DFT results

Cd2CoO4 (space group Fddd)
functional: r2SCAN+U
V/N: 13.3 Å³ per atom

W3B2 (space group P4/mbm, #127)
functional: PBE
formation energy from the elements: -0.27 eV atom⁻¹

CaRuGe4 (space group I4/mcm)
functional: r2SCAN
rigidity modulus: 48 GPa
Young's modulus (Y): 117 GPa

Mg2MnCuSi2 (space group P4/nmm)
functional: r2SCAN
V/N: 16.1 Å³ per atom

Mg3TeO6 (space group R-3, #148)
functional: HSE06
theoretical smallest valence-to-conduction band separation at the same k-point: 5.34 eV

cubic Laves phase LuFe2
functional: PBE
ρ: 10.46 g/cm³
formation energy with respect to competing phases: -50 meV/atom
cohesive energy (E_coh): 4.82 eV atom⁻¹
N(EF): 0.96 per eV per atom

CdAlPS (space group Pmm2, #25)
functional: r2SCANh
theoretical smallest valence-to-conduction band separation at the same k-point: 2.68 eV
ρ: 3.73 g/cm³
formation energy with respect to competing phases: 22 meV/atom

Gd4AuO4N (space group P-3m1, #164)
functional: r2SCAN
net magnetization: 0.00 μ_B/atom